## BiSSbSeTe [Cm]
GAM results
remark: doubtful: it includes the strain energy of another functional's geometry
energy relative to the composition-weighted average of BiSbSTe<sub>2</sub> and BiSbSSe<sub>2</sub> in their Cm forms: -15.20 meV/atom